crystal, space group, theory, result
SrCrC, P4/nmm, r²SCAN+rVV10, mean Bader basin volume (Sr) 30.1 Å³; mean Bader basin volume (Cr) 10.2 Å³; mean Bader basin volume (C) 17.2 Å³
BeCrSnF6, P1, r²SCAN+U+rVV10, mean Bader basin volume (Be) 1.3 Å³; mean Bader basin volume (Cr) 11.2 Å³; mean Bader basin volume (Sn) 21.9 Å³; mean Bader basin volume (F) 14.7 Å³
NaTlZrBr₆, P-31c, r²SCAN+rVV10, mean Bader basin volume (Na) 9.4 Å³; mean Bader basin volume (Tl) 32.6 Å³; mean Bader basin volume (Zr) 12.8 Å³; mean Bader basin volume (Br) 40.7 Å³
C₁₈H₁₂BrNO₃, P1, r²SCAN+rVV10, mean Bader basin volume (C) 10.6 Å³; mean Bader basin volume (H) 6.5 Å³; mean Bader basin volume (O) 16.1 Å³; mean Bader basin volume (N) 7.0 Å³; mean Bader basin volume (Br) 37.0 Å³
SrPd₁₂Si₆, R-3m, DFT-r2SCAN, mean Bader basin volume (Sr) 20.2 Å³; mean Bader basin volume (Pd) 18.1 Å³; mean Bader basin volume (Si) 11.5 Å³
Cs₂TlCuF₆, I4/mmm, r²SCAN+U, mean Bader basin volume (Cs) 31.4 Å³; mean Bader basin volume (Tl) 19.6 Å³; mean Bader basin volume (Cu) 9.1 Å³; mean Bader basin volume (F) 14.2 Å³
FeTi₃Te₆, R-3, DFT-r2SCAN, mean Bader basin volume (Fe) 13.0 Å³; mean Bader basin volume (Ti) 11.3 Å³; mean Bader basin volume (Te) 34.4 Å³
Zr6WIr5, Immm, DFT-r2SCAN, mean Bader basin volume (Zr) 12.8 Å³; mean Bader basin volume (W) 21.3 Å³; mean Bader basin volume (Ir) 23.4 Å³
Hf₄CoGa, P4/mcc, DFT-r2SCAN, mean Bader basin volume (Hf) 18.1 Å³; mean Bader basin volume (Co) 19.0 Å³; mean Bader basin volume (Ga) 21.5 Å³
Ba₂Pd₂Ga, R-3m, r²SCAN+rVV10, mean Bader basin volume (Ba) 46.4 Å³; mean Bader basin volume (Pd) 24.1 Å³; mean Bader basin volume (Ga) 18.2 Å³
Mg₃Si₆P₈, P4₃32, DFT-r2SCAN, mean Bader basin volume (Mg) 7.0 Å³; mean Bader basin volume (Si) 11.1 Å³; mean Bader basin volume (P) 34.0 Å³
CaPb₃Zr₄O₁₂, P1, DFT-r2SCAN, mean Bader basin volume (Ca) 12.7 Å³; mean Bader basin volume (Pb) 20.6 Å³; mean Bader basin volume (Zr) 10.1 Å³; mean Bader basin volume (O) 14.0 Å³
MgMnF₄, Cmmm, r²SCAN+U, mean Bader basin volume (Mg) 4.6 Å³; mean Bader basin volume (Mn) 9.8 Å³; mean Bader basin volume (F) 14.4 Å³
Sn5Se4S, I4/mmm, r²SCAN+rVV10, mean Bader basin volume (Sn) 23.3 Å³; mean Bader basin volume (Se) 29.7 Å³; mean Bader basin volume (S) 27.6 Å³
Tb₂AlGe₃, Pnma, DFT-r2SCAN, mean Bader basin volume (Tb) 17.8 Å³; mean Bader basin volume (Al) 9.9 Å³; mean Bader basin volume (Ge) 27.1 Å³
YSc₃Zr₂, Cmcm, DFT-r2SCAN, mean Bader basin volume (Y) 24.6 Å³; mean Bader basin volume (Sc) 19.7 Å³; mean Bader basin volume (Zr) 33.5 Å³
CaFe3Si2, P6/mmm, DFT-r2SCAN, mean Bader basin volume (Ca) 12.3 Å³; mean Bader basin volume (Fe) 14.4 Å³; mean Bader basin volume (Si) 16.0 Å³
Fe₃ZnAl₄, P4/mmm, DFT-r2SCAN, mean Bader basin volume (Fe) 16.6 Å³; mean Bader basin volume (Zn) 15.4 Å³; mean Bader basin volume (Al) 10.0 Å³
La₂PdGa₃, P6₃/mmc, DFT-r2SCAN, mean Bader basin volume (La) 22.6 Å³; mean Bader basin volume (Pd) 21.6 Å³; mean Bader basin volume (Ga) 19.7 Å³
ZrNiRhAl, F-43m, DFT-r2SCAN, mean Bader basin volume (Zr) 12.5 Å³; mean Bader basin volume (Ni) 15.7 Å³; mean Bader basin volume (Rh) 22.9 Å³; mean Bader basin volume (Al) 8.8 Å³
CdTh(PO₄)₂, P-1, DFT-r2SCAN, mean Bader basin volume (Cd) 13.9 Å³; mean Bader basin volume (Th) 16.5 Å³; mean Bader basin volume (P) 2.7 Å³; mean Bader basin volume (O) 13.3 Å³
Pd₂PtCu, Cmcm, DFT-r2SCAN, mean Bader basin volume (Pd) 14.7 Å³; mean Bader basin volume (Pt) 16.5 Å³; mean Bader basin volume (Cu) 11.1 Å³
BaCaMg₂Au₄, R-3m, DFT-r2SCAN, mean Bader basin volume (Ba) 28.9 Å³; mean Bader basin volume (Ca) 14.3 Å³; mean Bader basin volume (Mg) 7.6 Å³; mean Bader basin volume (Au) 34.6 Å³
NiV₃O₈, C2, r²SCAN+U, mean Bader basin volume (Ni) 12.1 Å³; mean Bader basin volume (V) 8.1 Å³; mean Bader basin volume (O) 19.2 Å³
Ca3TmSb3, Cc, r²SCAN+rVV10, mean Bader basin volume (Ca) 15.0 Å³; mean Bader basin volume (Tm) 18.2 Å³; mean Bader basin volume (Sb) 46.4 Å³
C₁₆H₁₁ClO₂, P-1, r²SCAN+rVV10, mean Bader basin volume (C) 10.0 Å³; mean Bader basin volume (H) 6.4 Å³; mean Bader basin volume (O) 15.2 Å³; mean Bader basin volume (Cl) 30.4 Å³
EuMgF₄, Cmcm, DFT-r2SCAN, mean Bader basin volume (Eu) 19.3 Å³; mean Bader basin volume (Mg) 4.3 Å³; mean Bader basin volume (F) 14.2 Å³
Mg8Au2In, C2/m, DFT-r2SCAN, mean Bader basin volume (Mg) 9.8 Å³; mean Bader basin volume (Au) 53.6 Å³; mean Bader basin volume (In) 55.3 Å³
C20H13NO2, P21, r²SCAN+rVV10, mean Bader basin volume (C) 10.0 Å³; mean Bader basin volume (H) 6.5 Å³; mean Bader basin volume (O) 16.5 Å³; mean Bader basin volume (N) 22.1 Å³
SrCa₂PdN, P4/mmm, DFT-r2SCAN, mean Bader basin volume (Sr) 20.0 Å³; mean Bader basin volume (Ca) 15.4 Å³; mean Bader basin volume (Pd) 46.9 Å³; mean Bader basin volume (N) 20.0 Å³
TlNpSn2I8, P2/m, r²SCAN+U, mean Bader basin volume (Tl) 33.1 Å³; mean Bader basin volume (Np) 24.0 Å³; mean Bader basin volume (Sn) 26.5 Å³; mean Bader basin volume (I) 52.7 Å³
SrWO₄, P2₁/c, DFT-r2SCAN, mean Bader basin volume (Sr) 16.9 Å³; mean Bader basin volume (W) 11.4 Å³; mean Bader basin volume (O) 16.5 Å³